Simulation summary

Mg2LaSi2 [P4/mmm] was studied in r2SCAN, where its electronic DOS in a window of about ±0.2 eV centered on the Fermi energy equals 0.333 states/eV per atom, its ħω_p (directional average) equals 3.846 eV, its Drude plasma frequency for light polarized in the basal plane equals 4.231 eV, its bulk resistivity × MFP, directional mean equals 22.64 10⁻¹⁶ Ω m² and its resistivity–mean free path product in the basal plane equals 19.03 10⁻¹⁶ Ω m².
Within r2SCAN, TiCu5 [F-43m] is found to have an electronic DOS in a window of about ±0.2 eV centered on the Fermi energy of 0.670 states/eV per atom, a ħω_p (directional average) of 3.711 eV and a bulk resistivity × MFP, directional mean of 10.02 10⁻¹⁶ Ω m².
TaMoGe2Si2 [Amm2] was studied in LDA, where its electronic DOS in a window of about ±0.2 eV centered on the Fermi energy equals 0.282 states/eV per atom.
MoGe [P4/nmm] was studied in LDA, where its electronic DOS in a window of about ±0.2 eV centered on the Fermi energy equals 0.312 states/eV per atom and its Fermi velocity averaged over the Fermi surface equals 4.583 10⁵ m/s.
Within AM05, VAl2W3 [P4/mmm] is found to have an electronic DOS in a window of about ±0.2 eV centered on the Fermi energy of 0.715 states/eV per atom.
AuCa [Cmcm] was studied in PBEsol, where its electronic DOS in a window of about ±0.2 eV centered on the Fermi energy equals 0.545 states/eV per atom.
ScAgCuAl [F-43m] was studied in r2SCAN, where its electronic DOS in a window of about ±0.2 eV centered on the Fermi energy equals 0.375 states/eV per atom, its Fermi velocity averaged over the Fermi surface equals 6.024 10⁵ m/s, its ħω_p (directional average) equals 5.006 eV and its bulk resistivity × MFP, directional mean equals 13.27 10⁻¹⁶ Ω m².
Hf3ZrCN3 [Pm-3m] was studied in LDA, where its electronic DOS in a window of about ±0.2 eV centered on the Fermi energy equals 0.281 states/eV per atom.
Within r2SCAN-L, Ga2SbBi [I-42d] is found to have an electronic DOS in a window of about ±0.2 eV centered on the Fermi energy of 0.022 states/eV per atom.
Within LDA, Ca2PdRh [Fm-3m] is found to have an electronic DOS in a window of about ±0.2 eV centered on the Fermi energy of 0.359 states/eV per atom.
LaNiCuSi2 [I-4m2] was studied in HSE06, where its electronic DOS in a window of about ±0.2 eV centered on the Fermi energy equals 0.324 states/eV per atom.
dhcp Pd was studied in optB88-vdW (remark: doubtful), where its electronic DOS in a window of about ±0.2 eV centered on the Fermi energy equals 2.280 states/eV per atom.
Within LDA, Sn3Si2 [R-3m] is found to have an electronic DOS in a window of about ±0.2 eV centered on the Fermi energy of 0.035 states/eV per atom.
Mo4Rh [R-3m] was studied in r2SCAN, where its electronic DOS in a window of about ±0.2 eV centered on the Fermi energy equals 1.007 states/eV per atom, its ħω_p (directional average) equals 5.281 eV, its Drude plasma frequency for light polarized in the basal plane equals 4.878 eV, its bulk resistivity × MFP, directional mean equals 8.319 10⁻¹⁶ Ω m², its resistivity–mean free path product in the basal plane equals 9.570 10⁻¹⁶ Ω m² and its ρ × λ parallel to the c axis equals 6.594 10⁻¹⁶ Ω m².
PtTe2 [P-3m1] was studied in HSE12+SOC, where its electronic DOS in a window of about ±0.2 eV centered on the Fermi energy equals 0.292 states/eV per atom and its Fermi velocity averaged over the Fermi surface equals 4.914 10⁵ m/s.
Pt5SnSb [P4/mmm] was studied in PBEsol, where its electronic DOS in a window of about ±0.2 eV centered on the Fermi energy equals 0.434 states/eV per atom.
SrCr2C2 [I4/mmm] (under biaxial strain of +0.5% in the (001) plane) was studied in PBEsol, where its electronic DOS in a window of about ±0.2 eV centered on the Fermi energy equals 0.879 states/eV per atom, its largest local spin magnetic moment μ_spin equals 0.000 μB, its strain energy equals 0.454 meV atom⁻¹ and its average in-plane stress (tensile positive) equals 1.311 GPa.
V4Pd [I4/mmm] was studied in revTPSS, where its electronic DOS in a window of about ±0.2 eV centered on the Fermi energy equals 1.234 states/eV per atom.
Within PBEsol, MgScPtCu [F-43m] is found to have an electronic DOS in a window of about ±0.2 eV centered on the Fermi energy of 0.581 states/eV per atom, a Fermi velocity averaged over the Fermi surface of 6.004 10⁵ m/s, a Voigt–Reuss–Hill shear modulus of 41.46 GPa, an aggregate Young's modulus Y (VRH) of 111.1 GPa, a C11 of 145.5 GPa and a C12 of 100.8 GPa.
Within LDA, LuTaN2 [P63/mmc] is found to have an electronic DOS in a window of about ±0.2 eV centered on the Fermi energy of 0.025 states/eV per atom.
Within vdW-DF-cx, VSn2Se6 [R-3] (remark: not the ground state; doubtful) is found to have an electronic DOS in a window of about ±0.2 eV centered on the Fermi energy of 0.573 states/eV per atom.
Within r2SCAN, SrCdIn2Sn [I4mm] is found to have an electronic DOS in a window of about ±0.2 eV centered on the Fermi energy of 0.277 states/eV per atom, a ħω_p (directional average) of 3.489 eV, a Drude plasma frequency for light polarized in the basal plane of 3.908 eV, a ħω_p,c of 2.447 eV, a bulk resistivity × MFP, directional mean of 32.57 10⁻¹⁶ Ω m² and a resistivity–mean free path product in the basal plane of 26.94 10⁻¹⁶ Ω m².
Within PBEsol+SOC, LaAuInGe2 [I-4m2] is found to have an electronic DOS in a window of about ±0.2 eV centered on the Fermi energy of 0.360 states/eV per atom.
Within LDA, La3SnO [Pm-3m] (biaxially strained by +1.6% in the (001) plane, cell otherwise fixed) is found to have an electronic DOS in a window of about ±0.2 eV centered on the Fermi energy of 0.936 states/eV per atom, a strain energy of 7.411 meV atom⁻¹ and an average in-plane stress (tensile positive) of 2.785 GPa.